We ran r²SCAN+rVV10 on MnGeSe3 (R-3) (at 600 K) and found that its median speed (heat carriers along the best direction) is 1.8 km/s and its median lifetime (heat carriers along the best direction) is 6.9 ps.